DFT results

- Nb2Ru5GaSi2 [P4/mbm]: DFT-r2SCAN plasma frequency 2.99 eV, rms Fermi velocity 4.19 ×10⁵ m/s, resistivity times mean free path 24.3 ×10⁻¹⁶ Ω m², lowest plasma frequency 1.45 eV, highest plasma frequency 4.75 eV, resistivity times mean free path along best axis 10.3 ×10⁻¹⁶ Ω m²
- HfZrAu2Ge4 [P4mm]: DFT-r2SCAN plasma frequency 4.54 eV, rms Fermi velocity 6.11 ×10⁵ m/s, resistivity times mean free path 15.4 ×10⁻¹⁶ Ω m², lowest plasma frequency 4.08 eV, highest plasma frequency 4.76 eV, resistivity times mean free path along best axis 14.5 ×10⁻¹⁶ Ω m²
- Sr2PdZn6 [No. 164]: DFT-r2SCAN plasma frequency 4.64 eV, rms Fermi velocity 6.16 ×10⁵ m/s, resistivity times mean free path 15.2 ×10⁻¹⁶ Ω m², lowest plasma frequency 4.23 eV, highest plasma frequency 4.83 eV, resistivity times mean free path along best axis 14.3 ×10⁻¹⁶ Ω m²
- LaPdPtIn2 [P4/nmm]: DFT-r2SCAN plasma frequency 4.23 eV, rms Fermi velocity 4.92 ×10⁵ m/s, resistivity times mean free path 14.3 ×10⁻¹⁶ Ω m², lowest plasma frequency 2.78 eV, highest plasma frequency 4.79 eV, resistivity times mean free path along best axis 11.1 ×10⁻¹⁶ Ω m²
- Pa2AmO6 [P-3m1]: DFT-r2SCAN plasma frequency 1.13 eV, rms Fermi velocity 1.16 ×10⁵ m/s, resistivity times mean free path 48.0 ×10⁻¹⁶ Ω m², lowest plasma frequency 0.97 eV, highest plasma frequency 1.20 eV, resistivity times mean free path along best axis 43.0 ×10⁻¹⁶ Ω m²
- Ag2Zn3Al2 [No. 12]: DFT-r2SCAN plasma frequency 7.05 eV, rms Fermi velocity 10.1 ×10⁵ m/s, resistivity times mean free path 10.7 ×10⁻¹⁶ Ω m², lowest plasma frequency 5.84 eV, highest plasma frequency 8.23 eV, resistivity times mean free path along best axis 8.16 ×10⁻¹⁶ Ω m²
- IrPtZnGa [No. 47]: DFT-r2SCAN plasma frequency 5.65 eV, rms Fermi velocity 8.19 ×10⁵ m/s, resistivity times mean free path 13.6 ×10⁻¹⁶ Ω m², lowest plasma frequency 4.43 eV, highest plasma frequency 6.84 eV, resistivity times mean free path along best axis 8.95 ×10⁻¹⁶ Ω m²
- MgNb2Rh2 [P4/mbm]: DFT-r2SCAN plasma frequency 3.58 eV, rms Fermi velocity 3.55 ×10⁵ m/s, resistivity times mean free path 14.7 ×10⁻¹⁶ Ω m², lowest plasma frequency 3.06 eV, highest plasma frequency 4.44 eV, resistivity times mean free path along best axis 9.60 ×10⁻¹⁶ Ω m²
- La6Au2NS [No. 14]: r²SCAN+rVV10 plasma frequency 1.77 eV, rms Fermi velocity 2.05 ×10⁵ m/s, resistivity times mean free path 34.8 ×10⁻¹⁶ Ω m², lowest plasma frequency 1.59 eV, highest plasma frequency 1.88 eV, resistivity times mean free path along best axis 31.0 ×10⁻¹⁶ Ω m²
- Rh5Zn4Al [No. 123]: DFT-r2SCAN plasma frequency 6.29 eV, rms Fermi velocity 7.33 ×10⁵ m/s, resistivity times mean free path 9.34 ×10⁻¹⁶ Ω m², lowest plasma frequency 5.31 eV, highest plasma frequency 6.72 eV, resistivity times mean free path along best axis 8.12 ×10⁻¹⁶ Ω m²
- MgAgAu4 [No. 12]: DFT-r2SCAN plasma frequency 7.33 eV, rms Fermi velocity 11.7 ×10⁵ m/s, resistivity times mean free path 11.1 ×10⁻¹⁶ Ω m², lowest plasma frequency 7.31 eV, highest plasma frequency 7.37 eV, resistivity times mean free path along best axis 10.7 ×10⁻¹⁶ Ω m²
- CaScNi2Si4 [No. 38]: DFT-r2SCAN plasma frequency 4.74 eV, rms Fermi velocity 6.39 ×10⁵ m/s, resistivity times mean free path 14.4 ×10⁻¹⁶ Ω m², lowest plasma frequency 3.50 eV, highest plasma frequency 5.51 eV, resistivity times mean free path along best axis 10.3 ×10⁻¹⁶ Ω m²
- CeReB4 [No. 55]: DFT-r2SCAN plasma frequency 2.06 eV, rms Fermi velocity 2.29 ×10⁵ m/s, resistivity times mean free path 28.9 ×10⁻¹⁶ Ω m², lowest plasma frequency 2.01 eV, highest plasma frequency 2.11 eV, resistivity times mean free path along best axis 26.7 ×10⁻¹⁶ Ω m²
- Ca2Cu4GeSb3 [No. 115]: DFT-r2SCAN plasma frequency 3.43 eV, rms Fermi velocity 5.45 ×10⁵ m/s, resistivity times mean free path 24.5 ×10⁻¹⁶ Ω m², lowest plasma frequency 2.19 eV, highest plasma frequency 3.91 eV, resistivity times mean free path along best axis 19.3 ×10⁻¹⁶ Ω m²
- Ti5Mo [No. 2]: DFT-r2SCAN plasma frequency 3.11 eV, rms Fermi velocity 2.40 ×10⁵ m/s, resistivity times mean free path 13.1 ×10⁻¹⁶ Ω m², lowest plasma frequency 2.41 eV, highest plasma frequency 3.63 eV, resistivity times mean free path along best axis 9.75 ×10⁻¹⁶ Ω m²
- Ca6Zn5Ga [No. 65]: DFT-r2SCAN plasma frequency 4.92 eV, rms Fermi velocity 6.18 ×10⁵ m/s, resistivity times mean free path 13.7 ×10⁻¹⁶ Ω m², lowest plasma frequency 4.76 eV, highest plasma frequency 5.10 eV, resistivity times mean free path along best axis 12.5 ×10⁻¹⁶ Ω m²